Calculated properties

According to DFT-PBEsol, a (010)-oriented ordered InP0.5Sb0.5 surface (space group P21/m) (5.5 Å film) has a calculated band gap of 0.00 eV.